Calculated properties

compound & symmetry & case & functional & remark & relative energy taking the P3m1 atomic ordering with 27% unlike-species pairs as zero [meV/atom] \\
\hline
Ti$_3$ZrBi$_2$P$_2$ (titanium zirconium bismuth phosphide) & P-6m2 & ordered P3m1 structure with 23% unlike-atom pairs & PET-OMat-S (machine-learned potential) & doubtful: a label or description may not fit the structure that was computed & 1.845 \\